Computed values

Q: What does r2SCAN meta-GGA give for L12 TiIr3 [Pm-3m, #221]?
A: The shear modulus is 184 GPa and the Young's modulus is 463 GPa.